Experiment gives Al2O3 (R-3c) a band gap of 9.25 eV (sapphire).
Task: estimate the TASK result for α-Al2O3 (No. 167).
Answer: calculated direct gap Eg,dir 8.586 eV

Q: What does GFN1-xTB (tight binding) give for trigonal Sn6S (No. 163)?
A: The lowest zone-center optical phonon frequency (negative if imaginary) is 45.86 1/cm.

Task: estimate the DFT (PBEsol) result for a 2D slab of ordered Ta0.5Nb0.5SSe (+2% uniaxial strain along a shortest lattice vector).
Answer: cell length a 3.446 Å, lattice parameter b 5.822 Å, mean nearest-neighbour distance 2.499 Å, height difference Δz between the highest and lowest atoms 3.372 Å, shortest Ta nearest-neighbour distance 2.449 Å and longest Ta–X distance (X = first-shell neighbor) 2.590 Å

Task: estimate the DFT (LDA) result for hexagonal ScInO3 (No. 194).
Answer: ΔEf -2.8 eV atom⁻¹

Q: What does SevenNet-l3i5 (machine-learned potential) give for tetragonal SrSc2ZrO6 (No. 121)?
A: The atomic volume is 13 A^3/atom.

Task: estimate the PW91 result for hexagonal Mg2Ni (-2% uniaxial strain along [0001]).
Answer: average DOS within approximately ±0.4 eV of the Fermi level 0.445 states/eV per atom

Task: estimate the DFT (PBEsol) result for hexagonal AgSn2 (No. 191) (on the lattice of AgBi2).
Answer: average DOS within approximately ±0.2 eV of the Fermi level 0.507 states/eV per atom and average band velocity magnitude at EF 8.438 10⁵ m/s

Q: What does hybrid DFT (HSE06) give for orthorhombic MgPb2S2Se (No. 44) (+1.5% biaxial strain in the (100) plane)?
A: The calculated direct gap Eg,dir is 1.710 eV.

Q: What does PET-OMAD-S (machine-learned potential) give for trigonal Ga2InP3 (No. 156) (-1.5% biaxial strain in the (0001) plane)?
A: The atomic volume is 21 A^3/atom.

Q: What does DFT (r2SCAN) give for InGaAsBi (Pmm2) (remark: doubtful)?
A: The average DOS within approximately ±0.2 eV of the Fermi level is 0.050 states/eV per atom.

Task: estimate the DFT (LDA) result for rhombohedral PbSn (No. 166) (+3% biaxial strain in the (10-10) plane, other dimensions held) (remark: doubtful).
Answer: E_strained − E_unstrained 15.93 meV per atom

Task: estimate the MACE-MPA-0 (machine-learned potential) result for orthorhombic RhCo3 (No. 25).
Answer: modulus of rigidity (Hill average) 97.49 GPa, isotropic Young's modulus in the Voigt–Reuss–Hill (VRH) scheme 253.2 GPa, ν (Hill average) 0.299, longitudinal sound speed in the polycrystalline material 5.903 km/s, vt (polycrystal) 3.163 km/s and Debye temperature (elastic) 460.4 K